Within HSE, B3AlNAsP2 (Pm) is found to have an atomic volume of 12.1 Å^3/atom.
Within GGA-PBEsol, LaZnSi(11-20) surface (P-6m2) (slab thickness = 23.0 Å) is found to have a calculated band gap of 0.00 eV.
A neutral copper-on-iridium antisite (CuIr) in NbIrCu$_4$ (F-43m) (calculated in a cell of 24 atoms) was studied in optB86b-vdW, where its average DOS within approximately ±0.4 eV of the Fermi level equals 0.436 states/eV per atom.
thortveitite-type In2Ge2O7 (C2/m) was studied in TPSS, where its calculated largest energy gap near the Fermi level equals 2.340 eV and its calculated occupied-unoccupied gap equals 2.340 eV. Measurements on it find a band gap of 4.43 eV.
Within r²SCAN, the (110) surface of Ta3In (P4/mmm) (4.8 Å film) is found to have a ⟨d$_{NN}$⟩ of 2.761 Å, a height difference between the highest and lowest nuclei in the film of 3.699 Å and a smallest interatomic separation of 2.660 Å.
Ti substituting for V in MgVO3 (Cmcm) (1 in 6) was studied in HSE (remark: doubtful), where its calculated largest energy gap near the Fermi level equals 4.004 eV.
A (010) thin film of TlF (roughly 9 Å in thickness, outermost Tl sites occupied by K) was studied in GW (G0W0@r²SCAN) (remark: doubtful), where its calculated direct band gap equals 6.434 eV.
Within SG4, ScHf4In5 (P4/mmm) is found to have an average DOS within approximately ±0.4 eV of the Fermi level of 0.716 states/eV per atom.
Within TM, the (110) surface of Ta2Pd3 (I4/mmm) (7.9 Å film) is found to have an E$_{vac}$ − E$_F$ of 4.45 eV.
ZrSc$_7$Pt$_4$Zn$_2$ (Cm) (middle dopant–dopant configuration) was studied in r²SCAN, where its minimum Zr–Zr separation equals 4.402 Å.
Within GGA-PBEsol, a tin substitutional on bismuth (SnBi) in Na$_2$AuBi (Cmcm) (1 of 8 replaced) is found to have a calculated occupied-unoccupied gap of 0.000 eV.
A neutral missing platinum atom (VPt) in PtPd$_4$Se$_8$ (R-3m) (52-atom simulation cell, with respect to the elemental phases) was studied in HSE (remark: doubtful: it includes the strain energy of another functional's geometry), where its defect formation energy equals 0.15 eV.
NbMo$_4$(100) surface (I4/m) (slab thickness = 7.1 Å) was studied in HISS, where its calculated band gap equals 0.00 eV.
Within HSE, the (101) surface of SrRh2As2 (I4/mmm) (15.2 Å film) is found to have a calculated band gap of 0.00 eV.
Within DFT-LDA, the (100) surface of La4Ag3Sn (I4/mmm) (8.1 Å film) (remark: doubtful: it includes the strain energy of another functional's geometry) is found to have a γ$_{surf}$ of 0.90 J m-2.
A neutral missing lanthanum atom (VLa) in La$_3$CoAl$_3$Sn$_2$ (P31m) (calculated in a cell of 27 atoms) was studied in PBEsol+DMFT, where its largest paramagnetic-state d-shell local moment at long times equals 0.376 μ_B and its largest unscreened (instantaneous) d-shell local moment equals 1.491 μ_B.
Within r²SCAN, Rh$_5$Cu(100) surface (C2/m) (slab thickness = 11.9 Å) is found to have a γ$_{surf}$ of 2.59 J m-2.
A 2D form of InBr$_3$ (C2/m) (2-layer stack) was studied in rev-vdW-DF2, where its cleavage energy equals 0.19 J m-2.
Within DD-RSH-CAM, a selenium substitutional on tellurium (SeTe) (5-fold site) in Fr$_2$Te$_3$ (Cc) (1 of 18 replaced) is found to have a calculated largest energy gap near the Fermi level of 1.020 eV and a calculated occupied-unoccupied gap of 1.020 eV.
InGa$_3$PSb$_3$ (P1) was studied in r²SCAN, where its calculated occupied-unoccupied gap equals 0.000 eV.
Within HSE, Rb$_2$PdO$_2$(010) surface (Cmc2$_1$) (slab thickness = 16.8 Å) is found to have a calculated band gap of 1.09 eV.
Within r²SCAN+D3(BJ), Mg$_2$TeCl$_2$ (R-3m) is found to have a unit cell dimension a of 3.914 Å and a cell parameter along the c axis of 27.15 Å.
α-Ta$_2$C (P-3m1) was studied in GGA-PBEsol, where its average DOS within approximately ±0.4 eV of the Fermi level equals 0.280 states/eV per atom, its G$_{VRH}$ equals 149.5 GPa, its E$_{Hill}$ equals 379.1 GPa, its elastic stiffness constant C$_{11}$ equals 493.7 GPa, its elastic stiffness constant C$_{12}$ equals 168.4 GPa and its elastic stiffness constant C$_{13}$ equals 150.6 GPa.
Within HSEsol, the (11-20) surface of YNi2CuGa4 (R-3m) (8.1 Å film) (remark: doubtful) is found to have an average DOS within approximately ±0.2 eV of the Fermi level of 0.291 states/eV per atom.
Within DFT-LDA, the (100) surface of MgLaGa2Al (I-4m2) (6.5 Å film) is found to have an E$_{vac}$ − E$_F$ of 4.20 eV.
Within HSE, a neutral Rh-on-Pd antisite in RhPd3 (Pm-3m) (32-atom cell, Rh-rich) (remark: doubtful: it includes the strain energy of another functional's geometry) is found to have a defect formation energy of 0.33 eV.
Na$_2$AgAsS$_4$ (I-4) was studied in HSE, where its atomic volume equals 23.5 Å^3/atom.
Within HSE, Ge substituting for As in HfTiAsP (P-3m1) (1 in 8) is found to have a substitutional energy of 1.16 eV.
Within HSE, half-Heusler MgPdSb is found to have a calculated band gap of 0.00 eV.
Within SCAN+rVV10, a (10-10) film of MgScCu2 (about 11 Å thick (on the ordered crystal's own axes), with Au for the outermost Cu) is found to have an average DOS within approximately ±0.2 eV of the Fermi level of 0.644 states/eV per atom.
Within GGA-PBEsol, Pt$_4$Ni$_5$(110) surface (C2/m) (slab thickness = 10.0 Å) is found to have an average DOS within approximately ±0.2 eV of the Fermi level of 1.551 states/eV per atom, a spin polarization ratio near the Fermi energy of -62.07 % and a maximum atom-resolved spin moment of 0.863 μ_B.
Within r²SCAN+rVV10, a neutral missing copper atom (VCu) in Cu$_2$MoSe$_4$ (I-42m) (calculated in a cell of 35 atoms) is found to have an average outward displacement of the defect's nearest neighbors of -0.056 Å and a maximum host-atom displacement Δr$_{max}$ of 0.073 Å.